Simulation summary

Ga5In3Se5S3 in P3m1 by LDA -> volume 23.9 Å³/atom
LiAgAl2Se4 in I-42m, +1.8% shear strain between [110] and [001] by WC -> calculated smallest direct gap 1.490 eV